First-principles data

Crystal	System	Method	Remark	Defect formation energy with the hydrogen-passivated site as the starting structure, charge +1 [eV]	Defect formation energy with the hydrogen-passivated site as the starting structure, charge 0 [eV]	Defect formation energy with the hydrogen-passivated site as the starting structure, charge -1 [eV]
Ge dangling bond back-bonded to two Ge and one O near the SiO$_{2}$/Ge(001) interface	0.6 Å from interface 1 into Ge, Fermi energy at the Ge VBM, chemical potential from H$_{2}$ molecules	HSE06	one site in one model; not checked against measurements	0.73	0.87	0.90